{"compound": "CaPtO3", "space_group": "Cmcm", "method": "G0W0@r2SCAN, before the exciton", "calculated G0W0 band gap without excitonic effects [eV]": 3.04}
{"compound": "TiSn2O4", "space_group": "P42/mbc", "method": "G0W0@r2SCAN, before the exciton", "calculated G0W0 band gap without excitonic effects [eV]": 2.47}
{"compound": "ordered inverse spinel Zn2SnO4", "space_group": "P4122", "method": "G0W0@r2SCAN, before the exciton", "calculated G0W0 band gap without excitonic effects [eV]": 3.71}
{"compound": "Ac2O3", "space_group": "P-3m1", "method": "G0W0@r2SCAN, before the exciton", "calculated G0W0 band gap without excitonic effects [eV]": 5.24}
{"compound": "Cd12Zn3SnS16", "space_group": "I-43m", "method": "G0W0@r2SCAN, before the exciton", "calculated G0W0 band gap without excitonic effects [eV]": 1.74}
{"compound": "BaSrLuBiO6", "space_group": "Pc", "method": "G0W0@r2SCAN, before the exciton", "calculated G0W0 band gap without excitonic effects [eV]": 3.61}
{"compound": "Ca4ZnO5", "space_group": "I4", "method": "G0W0@r2SCAN, before the exciton", "calculated G0W0 band gap without excitonic effects [eV]": 5.47}
{"compound": "ZrSnO4", "space_group": "Cmmm", "method": "G0W0@r2SCAN, before the exciton", "calculated G0W0 band gap without excitonic effects [eV]": 4.44}
{"compound": "LuCl3", "space_group": "P63/mmc", "method": "G0W0@r2SCAN, before the exciton", "calculated G0W0 band gap without excitonic effects [eV]": 6.50}
{"compound": "CsZnScS3", "space_group": "Cmcm", "method": "G0W0@r2SCAN, before the exciton", "calculated G0W0 band gap without excitonic effects [eV]": 3.91}
{"compound": "CsYMo2O8", "space_group": "P2/c", "method": "G0W0@r2SCAN, before the exciton", "calculated G0W0 band gap without excitonic effects [eV]": 5.91}